gaseous MoMe6 (name: hexamethylmolybdenum) was studied in ωB97M-V//ωB97X-D3(BJ), where its C 2p character of the vertically ionized orbital equals 67 %, its Mo 4d character of the vertically ionized orbital equals 17 %, its H 1s character of the vertically ionized orbital equals 7 %, its C 2s character of the vertically ionized orbital equals 6 % and its rms radius of the orbital vacated by ionization without geometry relaxation equals 2.1 Å.
Within ωB97M-V//ωB97X-D3(BJ), gaseous Ti(iPr)Cl3 (name: trichloro(isopropyl)titanium) is found to have a C 2p character of the vertically ionized orbital of 50 %, a Ti 3d character of the vertically ionized orbital of 26 %, a H 1s character of the vertically ionized orbital of 15 % and an rms radius of the orbital vacated by ionization without geometry relaxation of 1.7 Å.
gaseous Al(iBu)Cl2 (name: dichloro(isobutyl)aluminium) was studied in ωB97M-V//ωB97X-D3(BJ), where its C 2p character of the vertically ionized orbital equals 64 %, its Cl 3p character of the vertically ionized orbital equals 20 %, its H 1s character of the vertically ionized orbital equals 5 %, its Al 3s character of the vertically ionized orbital equals 4 % and its rms radius of the orbital vacated by ionization without geometry relaxation equals 2.1 Å.
gaseous SnEt4 (name: tetraethyltin) was studied in ωB97M-V//ωB97X-D3(BJ), where its C 2p character of the vertically ionized orbital equals 65 %, its Sn 5p character of the vertically ionized orbital equals 18 %, its H 1s character of the vertically ionized orbital equals 13 % and its rms radius of the orbital vacated by ionization without geometry relaxation equals 2.3 Å.
Within ωB97M-V//ωB97X-D3(BJ), gaseous GeMe3(OH) (name: hydroxytrimethylgermane) is found to have a C 2p character of the vertically ionized orbital of 46 %, an O 2p character of the vertically ionized orbital of 37 %, a Ge 4p character of the vertically ionized orbital of 6 %, a H 1s character of the vertically ionized orbital of 4 % and an rms radius of the orbital vacated by ionization without geometry relaxation of 1.9 Å.
gaseous AuMe(PMe3) (name: methyl(trimethylphosphine)gold) was studied in ωB97M-V//ωB97X-D3(BJ), where its C 2p character of the vertically ionized orbital equals 55 %, its Au 6s character of the vertically ionized orbital equals 23 %, its Au 5d character of the vertically ionized orbital equals 10 % and its rms radius of the orbital vacated by ionization without geometry relaxation equals 1.8 Å.
Within ωB97M-V//ωB97X-D3(BJ), gaseous Si(iPr)Cl3 (name: trichloro(isopropyl)silane) is found to have a C 2p character of the vertically ionized orbital of 45 %, a Cl 3p character of the vertically ionized orbital of 30 %, a H 1s character of the vertically ionized orbital of 15 %, a Si 3p character of the vertically ionized orbital of 5 % and an rms radius of the orbital vacated by ionization without geometry relaxation of 2.1 Å.
gaseous WPhCl5 (name: pentachloro(phenyl)tungsten) was studied in ωB97M-V//ωB97X-D3(BJ), where its C 2p character of the vertically ionized orbital equals 83 %, its Cl 3p character of the vertically ionized orbital equals 12 % and its rms radius of the orbital vacated by ionization without geometry relaxation equals 2.2 Å.
gaseous SiCpF (name: (cyclopentadienyl)fluorosilicon) was studied in ωB97M-V//ωB97X-D3(BJ), where its C 2p character of the vertically ionized orbital equals 57 %, its Si 3p character of the vertically ionized orbital equals 21 %, its Si 3s character of the vertically ionized orbital equals 14 %, its F 2p character of the vertically ionized orbital equals 4 % and its rms radius of the orbital vacated by ionization without geometry relaxation equals 1.9 Å.
gaseous CF3CHF (name: 1,2,2,2-tetrafluoroethyl radical) was studied in ωB97M-V//ωB97X-D3(BJ), where its C 2p character of the vertically ionized orbital equals 72 %, its F 2p character of the vertically ionized orbital equals 22 %, its proportion of the orbital vacated on vertical ionisation lying outside the occupied shells of the free atoms equals 5 % and its rms radius of the orbital vacated by ionization without geometry relaxation equals 1.2 Å.
gaseous Ph (name: phenyl radical) was studied in ωB97M-V//ωB97X-D3(BJ), where its C 2p character of the vertically ionized orbital equals 83 %, its C 2s character of the vertically ionized orbital equals 10 %, its H 1s character of the vertically ionized orbital equals 6 % and its rms radius of the orbital vacated by ionization without geometry relaxation equals 1.4 Å.
Within ωB97M-V//ωB97X-D3(BJ), gaseous InH2(OSiMe3) (name: dihydrido(trimethylsiloxo)indium) is found to have a C 2p character of the vertically ionized orbital of 42 %, an O 2p character of the vertically ionized orbital of 37 %, a H 1s character of the vertically ionized orbital of 9 %, a Si 3p character of the vertically ionized orbital of 4 %, a proportion of the orbital vacated on vertical ionisation lying outside the occupied shells of the free atoms of 4 % and an rms radius of the orbital vacated by ionization without geometry relaxation of 2.1 Å.
gaseous Zr(MeCp)2Me(OMe) (name: methoxo(methyl)bis(methylcyclopentadienyl)zirconium) was studied in ωB97M-V//ωB97X-D3(BJ), where its C 2p character of the vertically ionized orbital equals 77 %, its O 2p character of the vertically ionized orbital equals 12 %, its H 1s character of the vertically ionized orbital equals 5 %, its Zr 4d character of the vertically ionized orbital equals 4 % and its rms radius of the orbital vacated by ionization without geometry relaxation equals 2.6 Å.
gaseous SnEt3Cl (name: chlorotriethyltin) was studied in ωB97M-V//ωB97X-D3(BJ), where its C 2p character of the vertically ionized orbital equals 60 %, its Sn 5p character of the vertically ionized orbital equals 14 %, its H 1s character of the vertically ionized orbital equals 12 %, its Cl 3p character of the vertically ionized orbital equals 11 % and its rms radius of the orbital vacated by ionization without geometry relaxation equals 2.3 Å.
gaseous CH2OMe (name: methoxymethyl radical) was studied in ωB97M-V//ωB97X-D3(BJ), where its C 2p character of the vertically ionized orbital equals 71 %, its O 2p character of the vertically ionized orbital equals 23 % and its rms radius of the orbital vacated by ionization without geometry relaxation equals 1.3 Å.
gaseous InCl2(OPh) (name: dichloro(phenoxo)indium) was studied in ωB97M-V//ωB97X-D3(BJ), where its C 2p character of the vertically ionized orbital equals 77 %, its O 2p character of the vertically ionized orbital equals 19 % and its rms radius of the orbital vacated by ionization without geometry relaxation equals 2.0 Å.
Within ωB97M-V//ωB97X-D3(BJ), gaseous CH2NMe2 (name: dimethylaminomethyl radical) is found to have a C 2p character of the vertically ionized orbital of 63 %, a N 2p character of the vertically ionized orbital of 27 %, a H 1s character of the vertically ionized orbital of 6 % and an rms radius of the orbital vacated by ionization without geometry relaxation of 1.6 Å.
gaseous (CH2SiH2)2 (name: 1,3-disilacyclobutane) was studied in ωB97M-V//ωB97X-D3(BJ), where its C 2p character of the vertically ionized orbital equals 51 %, its H 1s character of the vertically ionized orbital equals 23 %, its Si 3p character of the vertically ionized orbital equals 22 % and its rms radius of the orbital vacated by ionization without geometry relaxation equals 2.0 Å.
Within ωB97M-V//ωB97X-D3(BJ), gaseous GaMe3 (name: trimethylgallium (TMGa)) is found to have a C 2p character of the vertically ionized orbital of 75 %, a Ga 4p character of the vertically ionized orbital of 10 %, a H 1s character of the vertically ionized orbital of 7 %, a C 2s character of the vertically ionized orbital of 4 % and an rms radius of the orbital vacated by ionization without geometry relaxation of 1.9 Å.
gaseous CF3CH=CF2 (name: 1,1,3,3,3-pentafluoropropene) was studied in ωB97M-V//ωB97X-D3(BJ), where its C 2p character of the vertically ionized orbital equals 71 %, its F 2p character of the vertically ionized orbital equals 23 %, its proportion of the orbital vacated on vertical ionisation lying outside the occupied shells of the free atoms equals 6 % and its rms radius of the orbital vacated by ionization without geometry relaxation equals 1.4 Å.
Within ωB97M-V//ωB97X-D3(BJ), gaseous SnMe3(OSiH3) (name: trimethyl(siloxo)tin) is found to have a C 2p character of the vertically ionized orbital of 39 %, an O 2p character of the vertically ionized orbital of 35 %, a H 1s character of the vertically ionized orbital of 14 %, a Sn 5p character of the vertically ionized orbital of 6 % and an rms radius of the orbital vacated by ionization without geometry relaxation of 2.3 Å.
Within ωB97M-V//ωB97X-D3(BJ), gaseous Mg(allyl)2 (name: bis(allyl)magnesium) is found to have a C 2p character of the vertically ionized orbital of 95 % and an rms radius of the orbital vacated by ionization without geometry relaxation of 1.8 Å.
gaseous GaMe3(NMe3) (name: trimethyl(trimethylamine)gallium) was studied in ωB97M-V//ωB97X-D3(BJ), where its C 2p character of the vertically ionized orbital equals 75 %, its Ga 4p character of the vertically ionized orbital equals 11 %, its H 1s character of the vertically ionized orbital equals 7 %, its C 2s character of the vertically ionized orbital equals 5 % and its rms radius of the orbital vacated by ionization without geometry relaxation equals 1.9 Å.
gaseous CHBr2 (name: dibromomethyl radical) was studied in ωB97M-V//ωB97X-D3(BJ), where its C 2p character of the vertically ionized orbital equals 57 %, its Br 4p character of the vertically ionized orbital equals 38 % and its rms radius of the orbital vacated by ionization without geometry relaxation equals 1.7 Å.
gaseous SiCpCl3 (name: trichloro(cyclopentadienyl)silane) was studied in ωB97M-V//ωB97X-D3(BJ), where its C 2p character of the vertically ionized orbital equals 97 % and its rms radius of the orbital vacated by ionization without geometry relaxation equals 1.7 Å.
Within ωB97M-V//ωB97X-D3(BJ), gaseous Ga(tBu) (name: (tert-butyl)gallium) is found to have a C 2p character of the vertically ionized orbital of 39 %, a Ga 4p character of the vertically ionized orbital of 28 %, a Ga 4s character of the vertically ionized orbital of 15 %, a H 1s character of the vertically ionized orbital of 10 %, a proportion of the orbital vacated on vertical ionisation lying outside the occupied shells of the free atoms of 5 % and an rms radius of the orbital vacated by ionization without geometry relaxation of 2.1 Å.
gaseous CHClI (name: chloroiodomethyl radical) was studied in ωB97M-V//ωB97X-D3(BJ), where its C 2p character of the vertically ionized orbital equals 57 %, its I 5p character of the vertically ionized orbital equals 22 %, its Cl 3p character of the vertically ionized orbital equals 17 % and its rms radius of the orbital vacated by ionization without geometry relaxation equals 1.7 Å.
Within ωB97M-V//ωB97X-D3(BJ), gaseous Ir(MeCp)(C2H4)2 (name: bis(ethylene)(methylcyclopentadienyl)iridium) is found to have a C 2p character of the vertically ionized orbital of 75 %, an Ir 5d character of the vertically ionized orbital of 18 %, a H 1s character of the vertically ionized orbital of 4 % and an rms radius of the orbital vacated by ionization without geometry relaxation of 2.2 Å.
gaseous ZnMe(nBu) (name: butyl(methyl)zinc) was studied in ωB97M-V//ωB97X-D3(BJ), where its C 2p character of the vertically ionized orbital equals 80 %, its H 1s character of the vertically ionized orbital equals 8 %, its C 2s character of the vertically ionized orbital equals 5 %, its proportion of the orbital vacated on vertical ionisation lying outside the occupied shells of the free atoms equals 4 % and its rms radius of the orbital vacated by ionization without geometry relaxation equals 2.1 Å.
Within ωB97M-V//ωB97X-D3(BJ), gaseous AlMe3(OMe2) (name: (dimethyl ether)trimethylaluminium) is found to have a C 2p character of the vertically ionized orbital of 77 %, an Al 3p character of the vertically ionized orbital of 8 %, a H 1s character of the vertically ionized orbital of 6 %, a C 2s character of the vertically ionized orbital of 6 % and an rms radius of the orbital vacated by ionization without geometry relaxation of 1.9 Å.
Within ωB97M-V//ωB97X-D3(BJ), gaseous GaMe (name: methylgallium) is found to have a C 2p character of the vertically ionized orbital of 34 %, a Ga 4s character of the vertically ionized orbital of 29 %, a Ga 4p character of the vertically ionized orbital of 25 %, a C 2s character of the vertically ionized orbital of 4 %, a proportion of the orbital vacated on vertical ionisation lying outside the occupied shells of the free atoms of 5 % and an rms radius of the orbital vacated by ionization without geometry relaxation of 1.8 Å.
gaseous WF5(OSiMe3) (name: pentafluoro(trimethylsiloxo)tungsten) was studied in ωB97M-V//ωB97X-D3(BJ), where its C 2p character of the vertically ionized orbital equals 60 %, its Si 3p character of the vertically ionized orbital equals 12 %, its O 2p character of the vertically ionized orbital equals 11 %, its H 1s character of the vertically ionized orbital equals 8 % and its rms radius of the orbital vacated by ionization without geometry relaxation equals 2.0 Å.